Simulation summary

1. grain boundary diffusion of Nb in bcc Mo along the Σ3(111)[1-10] symmetric tilt boundary: RPBE (remark: the same calculation in r2SCAN missed its lab check) energy penalty for substitutional occupancy by Nb relative to its most stable state there 0.00 eV, energy of the Nb_Mo–V_Mo pair relative to the most stable Nb state there 0.79 eV, relative energy of the Nb interstitial or interstitialcy, referenced to the most stable Nb state there 0.88 eV